| crystal | space group | functional | remark | result | measured |
|---|---|---|---|---|---|
| MgZr3P4 | Pm-3m | DFT (r2SCAN) | - | 300 K resistivity of 8-nm-wide square nanowires calculated with the r²SCAN functional 41.6 μΩ-cm | - |
| NaFeB4 | Pbam | a learned potential, Reuss's bound at 300 K, on a structure that the potential relaxed and DFT didn't | - | bulk modulus in the Reuss approximation at 300 K computed with a machine-learned force field 152 GPa | - |
| Zr2Cu2Te5 | P-3m1, trigonal | DFT (r2SCAN) | - | net magnetization 0.00 Bohr magnetons per atom | - |
| Cs2SnS3 | Cmcm | r²SCAN+rVV10 | - | formation energy from the elements -1.13 eV atom⁻¹ | - |
| TlPSe2S | Cmmm | r²SCAN, of the electrons alone | - | optical anisotropy Δn 0.405; refractive index n 2.553 | - |
| thallium bismuth sulfide | Fd-3m, cubic | hybrid DFT (HSE06) | - | theoretical minimum vertical gap between the valence and conduction bands 0.47 eV | TlBiS2 (R-3m): band gap = 0.4 eV |
| Cd2Ca | Imma, orthorhombic | DFT (r2SCAN) | - | cell volume per atom 26.1 A^3/atom | - |
| GaFe6As | P-6m2, hexagonal | DFT (r2SCAN) | - | density 8.04 g cm⁻³; ΔE vs. competing phases 64 meV atom⁻¹; atomisation energy per atom 4.26 eV atom⁻¹; DOS at the Fermi level 0.48 per eV per atom | - |
| CrAlMgO4 spinel | Imma, orthorhombic | r²SCAN+U | - | maximum atomic magnetic moment μ_max 2.44 μB; saturation magnetization 0.00 T; energetic preference for ferromagnetism over the lowest-lying alternative ordering -16 meV per magnetic atom | - |
| BeBa3O3Te | P63/mmc, hexagonal | r²SCAN with independent particles and HSE06's gap, at long wavelengths | - | Δn(ω→0) in the IPA 0.071; independent-particle refractive index in the long-wavelength limit 1.98 | - |
| K2P3 | Fmmm, orthorhombic | r²SCAN+rVV10 | - | cell volume per atom 27.9 A^3/atom | - |
| Lu3In2Ga7O18 | Cm | DFT (r2SCAN) | - | density 6.89 g cm⁻³; atomisation energy per atom 5.43 eV atom⁻¹ | - |
| Sm4O4S3 | Amm2 | DFT (r2SCAN) | without LO-TO splitting | highest Γ-point phonon frequency 546 cm⁻¹ | - |
| LaSbO3 | P21/c, monoclinic | r²SCAN, of the electrons alone, at long wavelengths | - | refractive index n 2.032; optical anisotropy Δn 0.074 | - |
| RhBa | Cmcm, orthorhombic | DFT (r2SCAN) | - | density 6.54 g cm⁻³; ΔE vs. competing phases 7 meV atom⁻¹; atomisation energy per atom 3.94 eV atom⁻¹; DOS at the Fermi level 0.62 per eV per atom | - |
| HgHCO3 | C2/m | HSE06+D3 | - | formation energy from the elements -1.05 eV atom⁻¹ | - |
| mercuric chromate | I41/amd, tetragonal | r²SCAN+rVV10 | - | density 6.58 g cm⁻³; ΔE vs. competing phases 49 meV atom⁻¹; atomisation energy per atom 3.95 eV atom⁻¹ | HgCrO4 (monoclinic): density = 6.06 g/cm³ (298 K) |
| LuYS3 | Cmcm | DFT (r2SCAN) | - | theoretical Kane energy E_P of the lowest direct interband transition 0.00 eV | - |
| K2CsOI | P4/mmm, tetragonal | r²SCAN+rVV10 | - | net magnetization 0.00 Bohr magnetons per atom | - |
| Na2MgSn5 | I-42d | DFT (r2SCAN) | - | cell volume per atom 30.2 A^3/atom | - |
| TiMgNa2S4 | Pc, monoclinic | DFT (r2SCAN) | - | theoretical energy gap 2.58 eV | - |
| RuP2S2 | Cmce, orthorhombic | hybrid DFT (HSE06) | - | theoretical minimum vertical gap between the valence and conduction bands 1.35 eV | - |
| BiNaSe2 | R-3m, rhombohedral | r²SCAN+rVV10 | - | formation energy from the elements -0.86 eV atom⁻¹ | - |
| δ-yttrium dihydride | Fm-3m, cubic | r²SCAN+rVV10 | - | net magnetization 0.00 Bohr magnetons per atom | - |
| KAs8 | P-3m1, trigonal | r²SCAN, from the optical spectrum | - | free-carrier plasma frequency ω_p 3.66 eV | - |
| CsSbTe2 | R3m, rhombohedral | r²SCAN with spin-orbit coupling | - | r²SCAN single-axis weight of the spin polarisation at the bottom of the conduction band 50 %; conduction-band-edge spin splitting calculated with r²SCAN 0.000 meV; VBM spin splitting (r2SCAN) 9 meV; Rashba parameter at the conduction band minimum (r2SCAN) 0.07 eV Å; valence-band-edge valley splitting calculated with r²SCAN 9 meV | - |
| glaserite-type Tl2MoO4 | P-3m1 | G0W0 with spin-orbit coupling | - | theoretical energy gap 4.76 eV | - |
| ZrSnS4 | P2/m | r²SCAN+rVV10 | - | cell volume per atom 23.1 A^3/atom | - |
| SrKP | P-62m, hexagonal | r²SCAN+rVV10 | - | cell volume per atom 29.8 A^3/atom | - |
| ThSc | Fd-3m | r²SCAN+rVV10 | - | density 8.21 g cm⁻³; ΔE vs. competing phases 95 meV atom⁻¹; atomisation energy per atom 5.23 eV atom⁻¹; DOS at the Fermi level 1.63 per eV per atom | - |
| LiCuAs | P4/nmm | linear response in PBEsol | - | total EPC strength 0.28 | - |
| Zn4NaSb3 | P63/mmc, hexagonal | DFT (r2SCAN) | - | density 5.44 g cm⁻³; ΔE vs. competing phases 9 meV atom⁻¹; atomisation energy per atom 2.01 eV atom⁻¹; DOS at the Fermi level 0.04 per eV per atom | - |